crystal & symmetry & functional & remark & result \\
\hline
orthorhombic ordered Cd0.25Zn0.25Hg0.5S0.25Te0.75 & #38 & PET-OMat-S (machine-learned potential) & - & V/N 32.2 Å^3/atom \\
tetragonal ordered Sn0.5Ge0.5O2 & #119 & DFT (r2SCAN) & - & lattice parameter along the a axis 3.863 Å; unit-cell edge length c 9.685 Å; ρ_calc 5.866 g/cc; mean distance to the closest neighbouring atom 1.920 Å; minimum first-shell distance around O 1.864 Å; largest O–ligand distance in the first coordination shell 2.090 Å \\
tetragonal ordered CuGa0.5Al0.5Te2 & #82 & DFT (r2SCAN) & doubtful & static dielectric constant 11.8 \\
trigonal HgZn2S2Te & #156 & PET-MAD-S 1.6 (machine-learned potential) & - & incompressibility 57 GPa \\